DFT results

crystal, symmetry, case, theory, remark, result, experiment
AuCu2Zn, No. 139, -, PET-MAD-S 1.6 (machine-learned potential), -, shear modulus (Hill average) 41.93 GPa; Young's modulus (Hill average) 113.3 GPa; elastic constant C11 161.1 GPa; elastic constant C12 112.7 GPa; elastic constant C13 108.4 GPa; elastic constant C33 161.3 GPa, -
MnFe6Ga, No. 187, -, rev-vdW-DF2, doubtful, net magnetic moment 0.7 μB/atom, -
Ta2W3C5, No. 38, -, HSE06 hybrid DFT, -, density of states within about 0.4 eV of the Fermi level 0.410 states/eV per atom, -
WPd2Pt6, Immm, -, EAM (force field), -, volume 15 Å³/atom, -
SrLa5In6, Immm, "(100) surface, 8.3 Å film", r2SCAN meta-GGA, -, mean distance to the nearest neighbour 3.308 Å; distance between the film's outermost nuclei 6.146 Å; shortest distance between two atoms 3.186 Å, -
In2GaAlP4, Pc, "neutral Al vacancy, 32-atom cell", revM06, "doubtful: a missing or small moment may come from starting with too little spin, or none", calculated widest gap near the Fermi level 1.253 eV; calculated gap between filled and empty levels 0.000 eV; net spin moment of the cell 0.000 μB; largest spin moment on one atom 0.000 μB, "undoped Al0.25Ga0.25In0.5P (alloy, F-43m): band gap 2.25 eV (disordered alloy, at direct-indirect crossover composition)"
antimony monophosphide, No. 2, "neutral missing Sb atom, 36-atom cell", rVV10, "doubtful: the cells may differ in a second way, such as a distortion that only some of them made, so their differences needn't come from the stated change", density of states within about 0.4 eV of the Fermi level 0.178 states/eV per atom, -
TaNbPd10Ag4, No. 65, -, DFT (PBEsol), -, formation energy -0.3 eV/atom, -
CoPdAs6, No. 12, "(100) surface, 8.4 Å film", DFT (PBEsol), -, mean distance to the nearest neighbour 2.353 Å; distance between the film's outermost nuclei 7.176 Å; shortest distance between two atoms 2.295 Å, -
HfTi2GeO8, No. 8, "In dopant on a Ti site (5-fold site), 1 in 6", AM05, -, net spin moment of the cell 1 μB; largest spin moment on one atom 0.638 μB, -
potassium magnesium trichloride, No. 127, "Se dopant on a Cl site (4-fold site), 1 in 24", vdW-DF-cx, -, net spin moment of the cell 1 μB; largest spin moment on one atom 0.819 μB, -
Pd2Au3Sn2, C2/m, "(010) surface, 8.7 Å film", HSE06 hybrid DFT, -, work function 4.6 eV, -